(110)-oriented HfN3Zr2 surface in #139, 9.2 Å thick
functional: rev-vdW-DF2
work function φ: 2.49 eV

Ti2Ni2GeSi in Pmn21, (100) surface, 7.4 Å film
functional: PBE
work function φ: 4.42 eV

(010)-oriented Al5Fe2Ni3 surface in #12, 4.0 Å thick
functional: PBEsol
remark: doubtful
work function φ: 4.72 eV

YPtSb in F-43m, (110) surface, 9.2 Å film
functional: r2SCAN
work function φ: 3.57 eV

AlCu in P-6m2, (11-20) surface, 9.8 Å film
functional: PBEsol
work function φ: 4.12 eV

PtSe2Te2Ti in #6, ultrathin sheet, 1 monolayer
functional: r2SCAN+rVV10
remark: doubtful
work function φ: 5.02 eV

TaAl, (110) film, about 12 Å thick ({100} on the underlying cubic axes)
functional: LDA
work function φ: 4.38 eV

(010)-oriented orthorhombic CuSe2 surface, 15.6 Å thick
functional: PBE
work function φ: 5.06 eV